When MnAs(10-10)/Cu2HgGeS4(001) is calculated with r2SCAN+rVV10 with HSE06 band edges (remark: this method failed a lab check: a barrier's change between two metals on one substrate), the electron barrier is 0.572 eV and the hole barrier is 0.512 eV. We ran r2SCAN with HSE06 band edges on HfSi/Cd2SeTe(110) (remark: this method failed a lab check: a barrier's change between two contacts on one III–V crystal; this method failed a lab check: a barrier's change between two nitrides or other such compounds on Si or Ge) and found that its electron barrier is -0.271 eV and its hole barrier is 1.37 eV. We ran r2SCAN+rVV10 with HSE06 band edges on Fm-3m TaN(100) on Cmc21 Rb2S3(110) (remark: this method failed a lab check: a barrier's change between two metals on one substrate) and found that its electron barrier is 0.331 eV and its hole barrier is 2.06 eV. When Im-3m Ta(100) on P4/nmm SnO(001) is calculated with r2SCAN+rVV10 with HSE06 band edges (remark: this method failed a lab check: a barrier's change between two metals on one substrate), the electron barrier is 0.283 eV and the hole barrier is -0.0409 eV.